trigonal AgScTe₂ (space group P3̄m1) was studied in r2SCAN shifted to the HSE06 gap + SOC, where its ordinary-ray index of refraction at a wavelength of 589 nm equals 4.61 and its RI at 589 nm (along c) equals 3.76.

Within r2SCAN shifted to the HSE06 gap, orthorhombic B₂Ga₂O₇Sr (space group Cmcm) is found to have an index of refraction along a at a wavelength of 589 nm of 1.73, a n (E ∥ b, λ = 589 nm) of 1.73 and a RI at 589 nm (along c) of 1.67.